Simulation summary

Compound & Symmetry & Case & Theory & Remark & Formation energy [eV] \\
\hline
Hf3Ta2C5 & C2/m & neutral Hf vacancy (site 1 of 2), 30-atom cell, from the pure elements & PBEsol & - & 6.7 \\
SrLi$_{2}$Na$_{2}$P$_{2}$ & R$\bar{3}$m & neutral sodium-on-lithium antisite, 49-atom cell, from the pure elements & HSE06 & doubtful: it includes the strain energy of another functional's geometry & 0.8 \\
AlInAg$_{2}$Pd$_{2}$Zr$_{2}$ & P$\bar{4}$m2 & neutral aluminum-site vacancy, 32-atom cell, from the pure elements & PBEsol & - & 2.9 \\
CuRuSrO$_{5}$ & C2/c & neutral strontium-site vacancy, 32-atom cell, from the pure elements & optB88-vdW & doubtful: it includes the strain energy of another functional's geometry & 8.0 \\
CuGaSiO4 & I212121 & neutral F interstitial, 28-atom cell, from the pure elements & MS-PBEl & doubtful: it includes the strain energy of another functional's geometry & -1.9 \\
YTaGe & I4/mmm & neutral Ge-on-Ta antisite, 30-atom cell, from the pure elements & PBEsol & - & 0.0 \\
PtCaP & P$\bar{3}$m1 & neutral platinum-site vacancy, 54-atom cell, from the pure elements & PET-OMat-S (machine-learned potential) & - & 1.7 \\
La2Au4Al3Si & P-4m2 & neutral Au vacancy (site 1 of 3), 30-atom cell, from the pure elements & HSE06 & doubtful: it includes the strain energy of another functional's geometry & 1.9 \\
CuCo$_{2}$Ru & I$\bar{4}$m2 & neutral copper-site vacancy, 36-atom cell, from the pure elements & PBEsol & doubtful & 1.5 \\
BiLa$_{2}$SbTe$_{2}$ & P$\bar{4}$m2 & neutral interstitial tellurium, 24-atom cell, from the pure elements & r²SCAN+D3(BJ)-ATM & doubtful & 3.4 \\
ReMo$_{3}$S$_{4}$Se$_{4}$ & Pmm2 & neutral hydrogen interstitial, 24-atom cell, from the pure elements & LDA & doubtful: it includes the strain energy of another functional's geometry & 1.0 \\
In4Ga2Se5S & P3m1 & neutral Ga-on-In antisite (site 1 of 4), 36-atom cell, from the pure elements & SevenNet-0 (machine-learned potential) & doubtful: it includes the strain energy of another functional's geometry & -0.3 \\
Ta2NbSb & P42/mmc & neutral Nb-on-Ta antisite, 32-atom cell, from the pure elements & MS-PBEl & doubtful: it includes the strain energy of another functional's geometry & -0.3 \\
OsCeSi$_{3}$ & I4mm & neutral cerium-site vacancy, 25-atom cell, from the pure elements & PBEsol & - & 4.9 \\
ZnCd$_{4}$Te$_{5}$ & I$\bar{4}$ & neutral tellurium-site vacancy (next to 4 Cd), 30-atom cell, from the pure elements & MACE-MPA-0 (machine-learned potential) & - & 2.5 \\
CuRbCl$_{3}$ & I4/mmm & neutral chlorine-on-copper antisite (4-fold site), 30-atom cell, from the pure elements & SevenNet-l3i5+D3(BJ) (machine-learned potential) & - & 1.6 \\
InTa$_{3}$ & Pm$\bar{3}$n & neutral indium-on-tantalum antisite, 32-atom cell, Ta-rich & r²SCAN+SOC & - & -0.3 \\
Mo$_{3}$WSe$_{2}$Te$_{6}$ & Cm & neutral molybdenum-on-tellurium antisite (site 5 of 6), 24-atom cell, from the pure elements & rVV10 & - & 3.8 \\
Cu$_{2}$AuMg & P4/mmm & neutral magnesium-site vacancy, 32-atom cell, from the pure elements & PBEsol & - & 1.7 \\
TaWMoP3 & R3 & neutral W vacancy, 24-atom cell, from the pure elements & r²SCAN+SOC & doubtful: it includes the strain energy of another functional's geometry & 1.6 \\
In$_{7}$Te & Fm$\bar{3}$m & neutral interstitial indium, 32-atom cell, Te-rich & r2SCAN & - & 0.6 \\
PtRuHfSi$_{2}$ & I$\bar{4}$m2 & neutral ruthenium-on-platinum antisite, 45-atom cell, from the pure elements & HSE06 & doubtful: it includes the strain energy of another functional's geometry & 0.1 \\
BaLaAl2O6 & Fm-3m & neutral La vacancy, 40-atom cell, from the pure elements & MACE-MPA-0 (machine-learned potential) & - & 10.8 \\
RuMoV$_{2}$ & P4/mmm & neutral vanadium-on-ruthenium antisite, 32-atom cell, from the pure elements & vdW-DF2 & doubtful: it includes the strain energy of another functional's geometry & 0.2 \\
AuPd$_{2}$Se$_{3}$ & P$\bar{3}$m1 & neutral gold-site vacancy, 36-atom cell, from the pure elements & r2SCAN & - & 0.4 \\
NbBi$_{3}$O$_{7}$ & C222$_{1}$ & neutral bismuth-on-niobium antisite, 44-atom cell, from the pure elements & r²SCAN+D3(BJ) & - & 7.2 \\
GaTiF$_{6}$ & R$\bar{3}$ & neutral titanium-site vacancy, 32-atom cell, from the pure elements & PBEsol & - & 5.2 \\
ScNiF5 & C2/c & neutral F interstitial, 28-atom cell, from the pure elements & r2SCAN & not the ground state & -0.7 \\
NiIr$_{2}$La$_{2}$ & C2/m & neutral iridium-site vacancy, 30-atom cell, from the pure elements & optB88-vdW & doubtful: it includes the strain energy of another functional's geometry & 2.1 \\
Al$_{6}$Cu$_{2}$IrRu$_{3}$ & P4mm & neutral ruthenium-on-aluminum antisite (site 4 of 6), 48-atom cell, from the pure elements & PBEsol & - & 2.1 \\
IrAlF6 & R-3 & neutral Ir vacancy, 32-atom cell, from the pure elements & PBEsol & - & 2.9 \\
MoWS$_{4}$ & P$\bar{6}$m2 & neutral hydrogen interstitial, 24-atom cell, from the pure elements & LDA & doubtful: it includes the strain energy of another functional's geometry & 1.3 \\